Q: What does MACE-MPA-0 (machine-learned potential) give for CdLi2SiO4 (space group C2221, orthorhombic) (+1.5% uniaxial strain along [001])?
A: The energy relative to the unstrained cell is 0.778 meV/atom and the uniaxial stress, positive in tension is 1.350 GPa.

Q: What does DFT-PBE give for W4C3 (space group R-3m, rhombohedral)?
A: The density of states within about 0.2 eV of the Fermi level is 0.506 states/eV per atom.

Q: What does DFT-PBEsol give for Al3As2Sb (space group Cm) (+3% biaxial strain in the (001) plane, other dimensions held)?
A: The energy relative to the unstrained cell is 19.70 meV/atom and the mean in-plane stress, positive in tension is 4.011 GPa.

Q: What does DFT-PBEsol give for ZnTe (space group P63mc) (+1% biaxial strain in the (0001) plane)?
A: The calculated smallest direct gap is 1.160 eV.
As measured, unstrained ZnTe (cubic, F-43m) has a band gap of 2.26 eV (300 K).